Simulation summary

| crystal | symmetry | system | method | result |
|---|---|---|---|---|
| VTaSi | #139 | - | r2SCAN | density of electronic states g(E) within roughly 0.2 eV on either side of the Fermi level 0.764 states/eV per atom |
| InGaS3 | Cmc21 | +1.2% biaxial strain in the (010) plane | r2SCAN+D3(BJ) | m_e* 0.23 m0 |
| Cs₄Ag₂PAs | #38 | (100) plane strained biaxially by +0.8% | PBEsol | directional harmonic mean hole mass ⟨1/m_h*⟩⁻¹ 0.975 m0; energy relative to the unstrained structure 0.422 meV per atom; mean in-plane stress σ_∥ (positive = tensile) 0.269 GPa |
| Sn₅CdTe₆ | #12 | uniaxially strained by +3% along [010] | PET-OMat-S (machine-learned potential) | mean atomic volume 32.5 Å³ per atom |